DFT results

Q: What does PBEsol give for Fe5 Mn1 P1 (P4/mmm) (remark: doubtful)?
A: The total magnetic moment per atom is 0.7 Bohr magnetons per atom.

Q: What does rev-vdW-DF2 give for Zr5VAu2 (P-4m2) (remark: not the ground state)?
A: The total magnetic moment per atom is 0.1 Bohr magnetons per atom.

Task: estimate the MS-B86bl result for Cd2CuZnO4 (P-42m).
Answer: total magnetic moment per atom 0.1 Bohr magnetons per atom

Task: estimate the PBEsol+SOC result for Ag1 Co1 Ni1 (I4mm).
Answer: total magnetic moment per atom 0.8 Bohr magnetons per atom

Task: estimate the HSE06 result for LaCo2In2B (P4/mmm).
Answer: total magnetic moment per atom 0.4 Bohr magnetons per atom

Q: What does HSE06+D3(BJ) give for Br4 Hg1 V1 (C2/m) (remark: not the ground state)?
A: The total magnetic moment per atom is 0.5 Bohr magnetons per atom.

Task: estimate the HSE12s result for A15 V3Al.
Answer: total magnetic moment per atom 0.6 Bohr magnetons per atom

Task: estimate the HSE06 result for Co1 Mo3 (Immm) (under uniaxial strain of +1% in the [001] direction).
Answer: total magnetic moment per atom 0.6 Bohr magnetons per atom